## Si3Ge2Sn (Imm2), -0.5% isotropic strain within the (001) plane
PET-OMat-S (machine-learned potential) results
energy relative to the unstrained structure: 0.409 meV atom⁻¹
mean in-plane normal stress in the tension-positive convention: -0.554 GPa

## zinc lead tin phosphide Zn3PbSn2P6 (P-4m2), -2.4% isotropic strain within the (100) plane
SevenNet-l3i5 (machine-learned potential) results
energy relative to the unstrained structure: 9.776 meV atom⁻¹
mean in-plane normal stress in the tension-positive convention: -2.746 GPa

## SnGeO4 (P21/c), -0.5% biaxial strain in the (001) plane
PET-OMat-S (machine-learned potential) results
energy relative to the unstrained structure: 0.523 meV atom⁻¹
mean in-plane normal stress in the tension-positive convention: -1.524 GPa

## hafnium zirconium titanium nitride Hf2ZrTi2N5 (Imm2), +1.6% isotropic strain within the (100) plane
MACE-MPA-0 (machine-learned potential) results
energy relative to the unstrained structure: 7.987 meV atom⁻¹
mean in-plane normal stress in the tension-positive convention: 7.082 GPa

## GeSc2SeTe3 (Imm2), +1.5% axial strain in the [010] direction
PET-OMAD-S+D3(BJ) (machine-learned potential) results
energy relative to the unstrained structure: 2.755 meV atom⁻¹
longitudinal stress in uniaxial tension (+) or compression (−): 2.236 GPa

## WO3 (tungstic oxide) (Im-3), sheared by +1.8% between the [001] and [110] axes
PET-OMat-S (machine-learned potential) results
energy relative to the unstrained structure: 1.352 meV atom⁻¹
shearing stress: 1.268 GPa

## SiC (carborundum) (Amm2), +2% isotropic strain within the (001) plane
PET-OMAD-S (machine-learned potential) results
energy relative to the unstrained structure: 9.248 meV atom⁻¹
mean in-plane normal stress in the tension-positive convention: 6.562 GPa

## sodium molybdenum selenide NaMo3Se3 (P63/m), -1.5% (11-20) biaxial strain, out-of-plane dimension fixed
GFN1-xTB (tight binding) results
energy relative to the unstrained structure: 5.217 meV atom⁻¹
mean in-plane normal stress in the tension-positive convention: -3.074 GPa

## tantalum niobium nitride TaNbN2 (Pmm2), -1% isotropic strain within the (010) plane
PET-OMat-S (machine-learned potential) results
energy relative to the unstrained structure: 5.062 meV atom⁻¹
mean in-plane normal stress in the tension-positive convention: -7.619 GPa

## AgPd (P3m1), -2.4% biaxial strain in the (11-20) plane
EAM (force field) results
energy relative to the unstrained structure: 9.668 meV atom⁻¹
mean in-plane normal stress in the tension-positive convention: -3.899 GPa

## HfFe6Ge6-type LuMn6Sn6, +2% isotropic strain within the (0001) plane
MACE-MPA-0 (machine-learned potential) results
energy relative to the unstrained structure: 6.656 meV atom⁻¹
mean in-plane normal stress in the tension-positive convention: 2.765 GPa

## BiSb3SeTe5 (Cm), +2.4% (010) biaxial strain, out-of-plane dimension fixed
SevenNet-0+D3(BJ) (machine-learned potential) results
energy relative to the unstrained structure: 8.845 meV atom⁻¹
mean in-plane normal stress in the tension-positive convention: 1.667 GPa

## niobium titanium oxide NbTi5O12 (C2/m), -0.8% isotropic strain within the (001) plane
GFN1-xTB (tight binding) results
energy relative to the unstrained structure: 1.095 meV atom⁻¹
mean in-plane normal stress in the tension-positive convention: -2.266 GPa

## SnO (tin(II) oxide) (Pmn21), -2.4% isotropic strain within the (010) plane
LDA results
energy relative to the unstrained structure: 6.008 meV atom⁻¹
mean in-plane normal stress in the tension-positive convention: -2.394 GPa

## CoPd (P4/mmm), +1% biaxial strain in the (001) plane
MEAM (force field) results
energy relative to the unstrained structure: 4.634 meV atom⁻¹
mean in-plane normal stress in the tension-positive convention: 5.679 GPa

## β-Zn2V2O7 (C2/m), -2.4% uniaxial strain along [100]
MACE-MPA-0+D3(BJ) (machine-learned potential) results
energy relative to the unstrained structure: 1.288 meV atom⁻¹
longitudinal stress in uniaxial tension (+) or compression (−): -1.514 GPa

## copper tantalum niobium sulfide Cu2TaNbS6 (Pmc21), -0.8% axial strain in the [010] direction
GGA-PBE results
energy relative to the unstrained structure: 0.231 meV atom⁻¹
longitudinal stress in uniaxial tension (+) or compression (−): -0.396 GPa

## Eu-Ag compound EuAg5 (P6/mmm), -1% isotropic strain within the (0001) plane
PET-OMat-S (machine-learned potential) results
energy relative to the unstrained structure: 1.313 meV atom⁻¹
mean in-plane normal stress in the tension-positive convention: -0.990 GPa

## Fe-Co-Ni compound Fe7Co5Ni2 (P2/m), +2% isotropic strain within the (001) plane
EAM (force field) results
energy relative to the unstrained structure: 4.868 meV atom⁻¹
mean in-plane normal stress in the tension-positive convention: 3.462 GPa

## hafnium titanium aluminum nitride Hf2Ti2AlN3 (P63/mmc), +2% isotropic strain within the (0001) plane
PET-MAD-S 1.6 (machine-learned potential) results
energy relative to the unstrained structure: 9.838 meV atom⁻¹
mean in-plane normal stress in the tension-positive convention: 6.155 GPa

## tin silicide SnSi4 (Cm), +2.4% (001) biaxial strain, out-of-plane dimension fixed
GGA-PBEsol results
energy relative to the unstrained structure: 14.43 meV atom⁻¹
mean in-plane normal stress in the tension-positive convention: 4.083 GPa

## WMoSe2Te2 (P-6m2), -0.75% isotropic strain within the (0001) plane
optB88-vdW results
energy relative to the unstrained structure: 1.517 meV atom⁻¹
mean in-plane normal stress in the tension-positive convention: -1.331 GPa

## Li3SrAlTe4 (P-43m), +2% biaxial strain in the (001) plane
PET-OMat-S (machine-learned potential) results
energy relative to the unstrained structure: 3.695 meV atom⁻¹
mean in-plane normal stress in the tension-positive convention: 0.911 GPa

## cubic strontium titanium oxide, +2% axial strain in the [110] direction
PET-MAD-S 1.6 (machine-learned potential) results
energy relative to the unstrained structure: 4.050 meV atom⁻¹
longitudinal stress in uniaxial tension (+) or compression (−): 5.399 GPa

## Ni-Ag-Hg compound NiAg2Hg (C2/m), +1.6% (100) biaxial strain, out-of-plane dimension fixed
MACE-MPA-0 (machine-learned potential) results
energy relative to the unstrained structure: 5.696 meV atom⁻¹
mean in-plane normal stress in the tension-positive convention: 3.174 GPa

## In2AlGaMg2O8 (Pm), uniaxial [001] strain of +3%, laterally clamped
GGA-PBE results
energy relative to the unstrained structure: 7.044 meV atom⁻¹
longitudinal stress in uniaxial tension (+) or compression (−): 6.591 GPa

## indium gallium arsenide InGa3As4 (Amm2), +1.5% isotropic strain within the (001) plane
GFN1-xTB (tight binding) results
energy relative to the unstrained structure: 2.500 meV atom⁻¹
mean in-plane normal stress in the tension-positive convention: 1.081 GPa

## Ga3AlN4 (P3m1), +1% biaxial strain in the (0001) plane
GGA-PBEsol results
energy relative to the unstrained structure: 2.956 meV atom⁻¹
mean in-plane normal stress in the tension-positive convention: 4.188 GPa

## calcium strontium titanium oxide CaSrTi2O6 (P4mm), -3% isotropic strain within the (001) plane
MACE-MPA-0 (machine-learned potential) results
energy relative to the unstrained structure: 6.602 meV atom⁻¹
mean in-plane normal stress in the tension-positive convention: -0.689 GPa

## CaF2-type nickel disilicide, +2% isotropic strain within the (111) plane
GGA-PBE results
remark: doubtful
energy relative to the unstrained structure: 7.588 meV atom⁻¹

## Lu2CdS4 (Fd-3m), -0.8% biaxial strain in the (001) plane
r²SCAN results
energy relative to the unstrained structure: 0.917 meV atom⁻¹
mean in-plane normal stress in the tension-positive convention: -0.631 GPa

## HfTiS2Se2, free-standing 2D crystal, +0.5% uniaxial strain along the shortest lattice vector
r²SCAN results
energy relative to the unstrained structure: 0.182 meV atom⁻¹
σ_2D (uniaxial, tensile positive): 0.381 N/m